{"formula": "ordered In0.5Ga0.5Te", "sg": "I4/mcm", "case": "+0.8% uniaxial strain along [001]", "xc": "DFT (PBEsol)", "mean transverse normal strain [%]": -0.238}